First-principles data

Compound; Space group; System; Functional; Remark; Result; experiment
UOS; #129; (100) slab, 5.6 Å film; r²SCAN; doubtful: the cell isn't fully relaxed; ionization potential 4.39 eV; -
TiMoS2Te2; #187; antimony on the molybdenum site (Sb_Mo), 1 in 4; r2SCAN+rVV10; -; density of states within about 0.4 eV of the Fermi energy 0.456 states/eV per atom; -
Cd2Zn4SSe5; #8; mercury on the zinc site (Hg_Zn) (site 4 of 4), 1 in 12; WC; doubtful: it includes the strain energy of another functional's geometry; substitution energy 1.04 eV; -
pyrite-type PbO2; -; zinc on the lead site (Zn_Pb), 12.5% Zn; r2SCANh; doubtful: the moment doesn't fit the electron count, so bands are partly filled on this k-mesh; "total magnetic moment per cell 2.25 μ_B; maximum local spin moment 0.278 μ_B"; -
Ti6Co7Al16; Fm-3m; -; rMS-RPBEl; -; density of states within about 0.4 eV of the Fermi energy 0.729 states/eV per atom; -
VFe2Pt2; -; (001) film, about 8 Å thick ({110} on the underlying tetragonal axes), with Pd for the outermost Pt; r²SCAN; doubtful; "density of states within about 0.2 eV of the Fermi energy 0.650 states/eV per atom; spin polarization ratio near the Fermi energy -35.21 %; maximum local spin moment 3.064 μ_B"; -
Pt4NiAg; P4/mmm; (110) surface, 3.9 Å film; r²SCAN; -; theoretical energy gap 0.00 eV; -
Sc3AsS2; #164; (10-10) slab, 6.4 Å film; r2SCAN+SOC; -; density of states within about 0.2 eV of the Fermi energy 0.433 states/eV per atom; -
MnIr2Al4; R-3m; (0001) surface, 6.7 Å film; PBEsol; -; theoretical energy gap 0.00 eV; -
K2Cd3SnP4; #8; (010) slab, 8.6 Å film; r²SCAN; -; electron affinity χ 3.55 eV; -
Pb3O4; #55; selenium on the oxygen site (Se_O) (4-fold site), 1 in 16; HSE06; -; "theoretical max. energy gap near EF 2.035 eV; theoretical energy gap between occupied and unoccupied states 2.035 eV"; undoped Pb3O4 (red lead, P42/mbc): band gap = 2.14 eV
In2PAs; P-6m2; (11-20) surface, 7.7 Å film; r²SCAN; doubtful; density of states within about 0.2 eV of the Fermi energy 0.411 states/eV per atom; -
W2Mo2S5Te3; P3m1; Sc substituting for W (next to 6 S), 1 in 6; LDA; doubtful; "total magnetic moment per cell 0.000 μ_B; maximum local spin moment 0.000 μ_B"; -
tolbachite (CuCl2); -; free-standing 2D crystal, 2 layers; rev-vdW-DF2; -; cleaving energy 0.22 J/m2; -
Pb5SnS5Se; #156; germanium on the tin site (Ge_Sn), 1 in 4; HSE06; doubtful: it includes the strain energy of another functional's geometry; substitution energy 0.48 eV; -
PtNiAl3; P3m1; (11-20) surface, 6.2 Å film; r²SCAN; -; density of states within about 0.2 eV of the Fermi energy 0.442 states/eV per atom; -
BaCu2In; R-3m; Cd substituting for In, 1 in 8; HSE06; -; density of states within about 0.4 eV of the Fermi energy 0.453 states/eV per atom; -
CrIrNi; #11; (010) slab, 10.4 Å film; r²SCAN; -; "average nearest-neighbour interatomic distance 2.473 Å; distance between the top and bottom atomic planes of the slab 8.301 Å; shortest interatomic distance 2.424 Å"; -
MgCdZnO3; #12; neutral cadmium-on-magnesium antisite (Cd_Mg), 36-atom cell, from the pure elements; AM05; doubtful: it includes the strain energy of another functional's geometry; energy of formation 3.40 eV; -
Mg8PdAu2; #71; (001) slab, 6.2 Å film; HSE06; -; E_vac − EF 3.82 eV; -
Nb2CN; #156; -; HISS; -; theoretical energy gap 0.00 eV; -
Pd2Si5GeP4; #1; -; HSE06; -; V/N 17.2 Å3/atom; -
Sr2Pt3InGe4; #115; -; r2SCAN+SOC; -; density of states within about 0.4 eV of the Fermi energy 0.387 states/eV per atom; -
MnFe4Ni5; P4/m; -; PBEsol; -; magnetic moment 1.51 μ_B/atom; -